r²SCAN gives a C14 ZrOs2(0001) slab (top layer Os, then Zr and, on the other side, top layer Zr, then 3 Os) an averaged surface energy E_surf of 2.91 J m-2 and an average isotropic surface stress (positive = tensile) of 2.4 N/m.
r2SCAN+rVV10 gives an Ag2CrTe4(011) slab [Imma, no. 74] (top layer a half layer of Ag, then Ag and 2 Te) a m_loc of the uppermost Cr sites of 3.03 μB.